In0.75Ga0.25P/In0.5625Ga0.4375As on InP(001)
functional: HSE06+SOC
conduction-band offset (second layer minus the first layer): -0.375 eV
valence-band offset (first layer minus the second layer): -0.362 eV
calculated band gap of the first layer: 1.34 eV
calculated band gap of the second layer: 0.601 eV

ClLaNb$_2$O$_7$Rb$_2$ [P4/mmm, tetragonal]
functional: r2SCAN
MCIA on GaN(0001) (mismatch ≤ 2%): 88 Å²

GaSb/In0.3125Al0.25Ga0.4375As0.3125Sb0.6875 on AlAs0.25Sb0.75(001)
functional: HSE06+SOC
conduction-band offset (second layer minus the first layer): -0.157 eV
valence-band offset (first layer minus the second layer): 0.227 eV
calculated band gap of the first layer: 0.650 eV
calculated band gap of the second layer: 0.720 eV

YCuS$_2$(100) covered by ScNiSb(100)
functional: r2SCAN+rVV10 with HSE06 band edges
valence-band offset (film minus the substrate): 1.82 eV
conduction-band offset (film minus the substrate): -0.467 eV

In$_{0.875}$Ga$_{0.125}$P/In$_{0.8125}$Al$_{0.1875}$As$_{0.9375}$P$_{0.0625}$ heterojunction, coherently strained to (001)-oriented InP
functional: HSE06+SOC
conduction-band offset (second layer minus the first layer): -0.192 eV
valence-band offset (first layer minus the second layer): -0.353 eV
calculated band gap of the first layer: 1.35 eV
calculated band gap of the second layer: 0.801 eV

Si(110) covered by MgI$_2$(01$\bar{1}$1), coincidence cell 2
functional: r2SCAN+rVV10 with HSE06 band edges
valence-band offset (film minus the substrate): -1.26 eV
conduction-band offset (film minus the substrate): 1.76 eV

P63/mmc AlTi4N3(0001) on R-3c NdAlO3(10-11)
functional: r2SCAN+rVV10 with HSE06 band edges
remark: this method failed a lab check: a barrier's change between two metals on one substrate; 4f levels left out
n-SBH: 1.66 eV
p-SBH: 4.01 eV

HfSSe/MoTeS vdW heterojunction
functional: r2SCAN+rVV10 with HSE06 band edges
conduction-band offset (top layer minus the bottom layer): -0.0489 eV